ωB97M-V/SMD//B3LYP-D4 run on wet-etch step in which aqueous HF2⁻ breaks the Ti-O bond of the TiO2 cluster model Ti(OH)3-OTi(OH)3, no further explicit waters, etchant at 1 mol/L, a path on which the metal first binds the new group (remark: this method missed its lab check; includes the metal's uptake of water; the metal may hold too few waters; with so few waters the separated reactants lie too high, so the etchant seems too reactive; forms with a further bridge, which can be much lower, were left out) finished: relative electronic energy of the pre-reactive complex (separated reactants set to zero) = -67.7 kJ/mol, electronic energy ΔE of transition state 1 (hydrogen transfer and Ti–F bond formation) referenced to the free reactants = -52.1 kJ/mol, ΔEel(INT1, bond intact, new non-aqua ligand on the metal) vs. separated reactants = -99.6 kJ/mol, electronic energy at the second saddle point (forming Ti···F bond) with the separated reactants taken as zero = -78.6 kJ/mol, ΔE_elec (separated reactants → Int2, bond intact, new metal-bound group other than H2O) = -136.3 kJ/mol, E_elec(TS3, Ti–O cleavage) − ΣE_elec(isolated reactants) = -99.8 kJ/mol
ωB97M-V/SMD//B3LYP-D4 run on the aqueous cleavage of the Si-H bond of SiH(GeH3)2-H (a cluster model of SiGe) by HF with H3O⁺, 3 further explicit waters, etchant at 1 mol/L, its parts already together, direct path with no adduct (remark: this method missed its lab check) finished: relative electronic energy of the pre-reactive complex (separated reactants set to zero) = -24.3 kJ/mol, ΔE(TS) from separated reactants, Si–F formation, Si–H cleavage, 3 H transfers = 48.0 kJ/mol, ΔEel(separated reactants → product complex) = -72.3 kJ/mol
ωB97M-V/SMD//B3LYP-D4 run on breaking of the Ga-As bond in a cluster model of GaAs, Ga(OH)2(H2O)-AsH2, on reaction with H3PO4 in the aqueous phase, 6 further explicit waters, etchant at 1 mol/L, a path on which the metal first binds the new group (remark: this method missed its lab check; includes the metal's uptake of water; the metal may hold too few waters) finished: relative electronic energy of the pre-reactive complex (separated reactants set to zero) = -100.7 kJ/mol, electronic energy of the first transition state (Ga-O bond formation) relative to the separated reactants = -70.1 kJ/mol, ΔEel(INT1, bond intact, new non-aqua ligand on the metal) vs. separated reactants = -117.3 kJ/mol, electronic energy of TS2 (H transfer) relative to the separated reactants = -28.8 kJ/mol, ΔE_elec (separated reactants → Int2, bond intact, new metal-bound group other than H2O) = -87.5 kJ/mol, ΔEel(separated reactants → product complex) = -105.3 kJ/mol
ωB97M-V/SMD//B3LYP-D4 run on acetic-acid-mediated cleavage of the Si-N bond of Si(NHSiH3)2F-NHSiH3 in water (cluster model of silicon nitride), 3 further explicit waters, etchant at 1 mol/L, associative path (remark: this method missed its lab check) finished: relative electronic energy of the pre-reactive complex (separated reactants set to zero) = -33.4 kJ/mol, electronic energy of the first transition state (Si-O bond formation) relative to the separated reactants = -8.3 kJ/mol, electronic energy of the intermediate (IM, adduct) relative to the separated-reactant asymptote = -52.4 kJ/mol, ΔE(TS2, Si–N cleavage) relative to separated reactants = -19.7 kJ/mol, ΔEel(separated reactants → product complex) = -76.7 kJ/mol
ωB97M-V/SMD//B3LYP-D4 run on Si–C bond scission by water in the low-k SiOCH cluster model Si(OH)3–CH3 under aqueous conditions, 4 further explicit waters, in pure water, direct path with no adduct (remark: this method missed its lab check) finished: relative electronic energy of the pre-reactive complex (separated reactants set to zero) = -47.0 kJ/mol, ΔE(TS) from separated reactants, Si–O formation, Si–C cleavage, 2 H transfers = 155.4 kJ/mol, ΔEel(separated reactants → product complex) = -126.4 kJ/mol
ωB97M-V/SMD//B3LYP-D4 run on the aqueous cleavage of the Al-N bond of Al(OH)F(H2O)-NHAl(OH)2(H2O) (a cluster model of AlN) by HCl, 3 further explicit waters, etchant at 1 mol/L, its parts already together, a path on which the metal first binds the new group (remark: this method missed its lab check; includes the metal's uptake of water; the metal may hold too few waters; forms with a further bridge, which can be much lower, were left out) finished: relative electronic energy of the pre-reactive complex (separated reactants set to zero) = -136.7 kJ/mol, electronic energy of the first transition state (Al-Cl bond formation) relative to the separated reactants = -88.5 kJ/mol, electronic energy of the uncleaved intermediate with a new non-water group attached to the metal, relative to the sum of the isolated reactant energies = -113.1 kJ/mol, electronic energy of TS2 (Al-N bond cleavage and H transfer) relative to the separated reactants = -41.0 kJ/mol, ΔEel(separated reactants → product complex) = -155.5 kJ/mol
ωB97M-V/SMD//B3LYP-D4 run on the aqueous cleavage of the Si-O bond of Si(CH3)2(OH)-OSi(OH)3 (a cluster model of a low-k organosilicate) by HF with H3PO4, 3 further explicit waters, etchant at 1 mol/L, its parts already together, associative path (remark: this method missed its lab check) finished: relative electronic energy of the pre-reactive complex (separated reactants set to zero) = -60.1 kJ/mol, TS1 electronic energy relative to infinitely separated reactants (Si-F bond forming, 3 H transfers) = 8.6 kJ/mol, ΔEel (separated reactants → INT1 adduct) = -26.4 kJ/mol, electronic energy of TS2 (H transfer) relative to the separated reactants = -0.3 kJ/mol, INT2 (adduct) electronic energy relative to infinitely separated reactants = -7.3 kJ/mol, electronic energy of transition state 3, where the silicon–oxygen bond breaks and hydrogen is transferred, relative to infinitely separated reactants = -0.9 kJ/mol
ωB97M-V/SMD//B3LYP-D4 run on aqueous cleavage of the Ge-O bond of Ge(GeH3)2(OH)-OGeH3 (a cluster model of germanium's native oxide) by HF with H3O⁺, 3 further explicit waters, etchant at 1 mol/L, its parts already together, direct path with no adduct (remark: this method missed its lab check) finished: relative electronic energy of the pre-reactive complex (separated reactants set to zero) = -65.1 kJ/mol, ΔE(TS) from separated reactants, Ge–F formation, Ge–O cleavage, 3 H transfers = -41.1 kJ/mol, ΔEel(separated reactants → product complex) = -79.3 kJ/mol
ωB97M-V/SMD//B3LYP-D4 run on breaking of the In-P bond in a cluster model of InP, In(OH)2(H2O)-PH2, on reaction with HF in the aqueous phase, 1 further explicit water, etchant at 1 mol/L, a path on which the metal first binds the new group (remark: this method missed its lab check; includes the metal's uptake of water; the metal may hold too few waters) finished: relative electronic energy of the pre-reactive complex (separated reactants set to zero) = -67.9 kJ/mol, hydrogen-transfer TS1 electronic energy relative to separated reactants = 26.2 kJ/mol, electronic energy of the first intermediate relative to the separated reactants (with the bond whole and no new group other than water on the metal) = -20.1 kJ/mol, electronic energy at the second saddle point (forming In···F bond) with the separated reactants taken as zero = 3.4 kJ/mol, ΔE_elec (separated reactants → Int2, bond intact, new metal-bound group other than H2O) = -33.3 kJ/mol, E_elec(TS3, In–P cleavage) − ΣE_elec(isolated reactants) = -29.0 kJ/mol
ωB97M-V/SMD//B3LYP-D4 run on splitting of Si(OSiH3)(OH)2–CH3 (a cluster mimicking low-k organosilica) at the Si–C bond by H3PO4 under aqueous conditions, 3 further explicit waters, etchant at 1 mol/L, direct path with no adduct (remark: this method missed its lab check) finished: relative electronic energy of the pre-reactive complex (separated reactants set to zero) = -54.8 kJ/mol, ΔE(TS) from separated reactants, Si–O formation, Si–C cleavage, 3 H transfers = 117.7 kJ/mol, ΔEel(separated reactants → product complex) = -134.7 kJ/mol